DFT results

With PBEsol+SOC, we obtain for Cr3Pd2 (space group Fmmm) a density of states N(E) averaged over approximately E_F ± 0.4 eV of 1.077 states/eV per atom.
With DFT-r2SCAN, we obtain for hafnium disulfide (HfS2) (space group Pca21, orthorhombic) a formation energy from the elements of -1.69 eV atom⁻¹.
With optB88-vdW, we obtain for HfMoSe2Te2 (space group P-3m1) a volume per atom of 25.5 A^3/atom.
Calculations on Mg2Zn4SeS4Te (space group P3) with DFT-PBEsol yield a stiffness matrix element C33 of 101.0 GPa, a stiffness matrix element C44 of 20.31 GPa, a highest Gamma-point phonon wavenumber of the calculated cell of 344.8 cm-1, a mixing enthalpy with respect to P3 Mg2Zn4S5Te and P3 Mg2Zn4Se5Te of -0.806 meV atom⁻¹, a ν_VRH of 0.332 and a polycrystalline P-wave velocity of 4.837 km/s.